DFT results

InGa2AlP2As2 (space group Fmm2) by PBEsol -> B_0 73 GPa
CoPTe (space group P213) by PBEsol -> B_0 142 GPa
CdZnSi₂As₄ (space group I4̄, #82) by PBEsol -> B_0 71 GPa
Hg₂Zn₃Se₃Te₂ (space group R3m, #160) by MACE-MPA-0 (machine-learned potential) -> B_0 43 GPa
Co₂Hf₃Si₄ (space group C2/m, #12) by MACE-MPA-0 (machine-learned potential) -> B_0 174 GPa
CaScSb (space group I4/mmm, #139) by SevenNet-0 (machine-learned potential) -> B_0 45 GPa
W₅Ge₄Si₆ (space group I4mm, #107) by PET-OMat-S (machine-learned potential) -> B_0 194 GPa
Rh6SnPb (space group Cmmm) by r2SCAN -> B_0 212 GPa